Simulation summary

[rev-vdW-DF2//r²SCAN+rVV10] otherwise H-passivated Si(111) surface, reaction SiHCl3(g) → SiCl3* + H* (dissociative adsorption) at two neighbouring top atoms (bare Si and bare Si), 1.15 nm² cell (remark: r2SCAN+rVV10 missed its lab check on barriers): Ea from the adsorbed state = 0.01 eV, apparent barrier referenced to separated reactants = -0.36 eV, backward reaction barrier = 2.28 eV, overall activation energy, largest rise from any state to a later one = 0.01 eV
[HSE06-D3(BJ)//r²SCAN+rVV10] single-silanol-terminated (101) surface of α-cristobalite SiO2 with a hydroxyl density of 4.9 nm⁻², etch step (*O)3Si(OCH3) + HF(g) → (*O)2SiF(OCH3) + *OH (HF breaking the Si-O back bond), 1.63 nm² cell (remark: r2SCAN+rVV10 missed its lab check on barriers): Ea (from the adsorbed state) = 1.70 eV, ΔE‡ measured from the separated reactants = 0.98 eV, ΔE‡_rev = 0.61 eV